Computed values

| compound | case | functional | remark | result |
|---|---|---|---|---|
| isolated neutral Ar–Ag diatomic system | lowest electronic state found, relative to the separate atoms | scalar-relativistic CCSD(T) | not checked against measurements | pair interaction energy at an interatomic distance of 2.2 Å 1.107 eV; pair interaction energy at an interatomic distance of 2.4 Å 0.557 eV; pair interaction energy at an interatomic distance of 2.6 Å 0.286 eV; pair interaction energy at an interatomic distance of 2.8 Å 0.146 eV; pair interaction energy at an interatomic distance of 3 Å 0.070 eV |
| isolated neutral Br–Te diatomic system | lowest electronic state found, relative to the separate atoms | scalar-relativistic ωB97M-V | not checked against measurements | pair interaction energy at an interatomic distance of 0.7 Å 911.0 eV; pair interaction energy at an interatomic distance of 0.8 Å 554.7 eV; pair interaction energy at an interatomic distance of 0.9 Å 343.5 eV; pair interaction energy at an interatomic distance of 1 Å 220.3 eV; pair interaction energy at an interatomic distance of 1.1 Å 145.8 eV; pair interaction energy at an interatomic distance of 1.2 Å 98.18 eV |